Within rev-vdW-DF2, SiHCl2* on Ru(0001) (remark: this method missed its lab check) is found to have a ΔE_f (vs. HCl(g), SiH4(g), H2(g)) of -4.02 eV. CCHCHCHCCC* on Mo(110) was studied in RPBE//rev-vdW-DF2 (remark: the same calculation in rev-vdW-DF2 missed its lab check), where its E_f (vs. CH4(g), H2(g)) equals 8.21 eV. carbon in place of silicon close to where SiO2 meets the polar surfaces of the 4H polytype of SiC (0.8 Å into the 4H-SiC from interface 1, the Si face, (0001), of 4H-SiC against SiO2, at a site bonded to 3 C + 1 O, Fermi level at the VBM of 4H-SiC, against graphite and Si) was studied in r2SCAN (remark: one site in one model; includes a wider rearrangement of the stack; its depth differs with its charge; not checked against measurements), where its E_f (q = +1) equals 4.91 eV. Within DD-PBE0, interstitial F in amorphous In-Ga-Zn oxide (In:Ga:Zn = 10:1:1) (at a site where it rests at charge -1 as a fluoride ion, with F bonded to In at 2.16 Å, In at 2.23 Å, In at 2.34 Å, Fermi level at the conduction band minimum, against ½F2) (remark: a learned potential made the glass; not checked against measurements; one site in one model) is found to have an E_f (q = -1) of -3.23 eV. Within optB88-vdW//rev-vdW-DF2, atomic P adsorbed on Si-terminated MnP-type RhSi(011) (axes b < a < c) (remark: the same calculation in rev-vdW-DF2 missed its lab check) is found to have an E_f (vs. PH3(g), H2(g)) of -0.78 eV. Within HSE06, interstitial H near the interface of orthorhombic HfO2(100) on amorphous SiO2 (0.8 Å into the amorphous SiO2 from interface 2, bonded to 1 O at charge +1, bonded to 2 Hf at charge -1, Fermi level at the VBM of orthorhombic HfO2, against H2 molecules) (remark: one site in one model; the H stays a proton, with its electrons on the stack's own atoms; not checked against measurements) is found to have an E_f (q = 0) of 2.28 eV. Within HSE06 (relaxed in HSE06), self-trapped holes (a peroxide at charge +2) in amorphous In-Zn oxide (In:Zn = 1:1) (mean over sites at the top of the valence band, Fermi level at the conduction band minimum, against the perfect film) (remark: a learned potential made the glass; not checked against measurements, and a related check on crystals missed) is found to have an E_f (q = +2) of 2.36 eV and an E_f (q = +1) of 1.60 eV. cyclo[CH(SiI2)CHCHCHCH] adsorbed on Si-terminated NiSi2(111) was studied in r2SCAN+rVV10//rev-vdW-DF2 (remark: the same calculation in rev-vdW-DF2 missed its lab check), where its formation energy w.r.t. HI(g) + SiH4(g) + CH4(g) + H2(g) equals 3.02 eV.